First-principles data

compound & space group & case & functional & computed bandgap energy [eV] \\
\hline
Mg3In2Ga & - & (010) film, about 14 Å thick ({110} on the underlying tetragonal axes), with Ge for the outermost Ga & DFT-r2SCAN & 0.0 \\
Lu2Au2In & P4/mbm & - & DFT-PBEsol & 0.0 \\
tetragonal PrMnGe & P4/nmm & - & DFT-PBEsol & 0.0 \\
hexagonal Y3CuAl3Ge2(10-10) slab & P-62m & 6.0 Å thick film & DFT-HSE06 & 0.0 \\
orthorhombic TiNb2Ge6(001) slab & C222 & 6.8 Å thick film & DFT-HSE06 & 0.0 \\
tetragonal Rb2TiCl4Br2(100) slab & I4/mmm & 10.7 Å thick film & HISS & 3.7 \\
tetragonal BeZn3Se4(100) slab & I-42m & 5.5 Å thick film & DFT-HSE06 & 1.6 \\
trigonal SrAu2AgZn2 & P-3m1 & - & optPBE-vdW & 0.0 \\
tetragonal MgLaRhSi2 & I-4m2 & - & DFT-HSE06 & 0.0 \\
TaV5Ni2 & P-4m2 & - & DFT-HSE06 & 0.0 \\
Sc2AsTe & P63/mmc & (11-20) surface, 5.9 Å film & DFT-HSE06 & 0.0 \\
rhombohedral RbSmSe2 & R-3m & - & BEEF-vdW & 0.0 \\
monoclinic Mg2CdZnO4 & Cm & - & HISS & 3.6 \\
rhombohedral Sc4RhPt2Zn(10-10) slab & R-3m & 5.3 Å thick film & DFT-HSE06 & 0.0 \\
tetragonal Hf2RhZn(110) slab & P4/mmm & 7.0 Å thick film & r2SCAN+rVV10+SOC & 0.0 \\
rhombohedral PbZrO3 & R3c & - & DFT (LDA) & 2.9 \\
hexagonal MgPrGa & P-62m & - & HSE12 & 0.0 \\
In4Se3S & - & ultrathin sheet & DFT-r2SCAN & 2.0 \\
Y3Sb2Se & P-3m1 & (11-20) surface, 6.4 Å film & r2SCAN+D3(BJ)-ATM & 0.0 \\
monoclinic Cu2Ga4P2Se3S & C2 & - & DFT-HSE06 & 1.3 \\
tetragonal Cd4AsSe2I(100) slab & I-42m & 9.3 Å thick film & DFT-PBEsol & 1.2 \\
KHI2 & I4/mcm & - & DFT-HSE06 & 4.7 \\
orthorhombic CoNi3Cu2(100) slab & Pmn2_1 & 7.4 Å thick film & DFT-HSE06 & 0.0 \\
La2AgSi & P21/m & (010) surface, 4.4 Å film & r2SCAN+rVV10 & 0.0 \\